Computed values

At the HSE06 on r2SCAN geometries level, an O atom (bonded to 3 In and 1 Ga at 2.01 to 2.44 Å) in InGaZnO<sub>4</sub> with an amorphous structure (no defects, quench #5) (remark: such values missed their lab check; a learned potential made the glass) shows a ¹⁷O C_Q of 1.96 MHz.